Calculated properties

gaseous PtHMe(cod) (name: (1,5-cyclooctadiene)hydrido(methyl)platinum) was studied in B2GP-PLYP-D3(BJ)//ωB97X-D3(BJ) (remark: not checked against measurements; the ion is at best metastable), where its E(neutral) − E(anion) at the anion's equilibrium geometry equals 0.20 eV.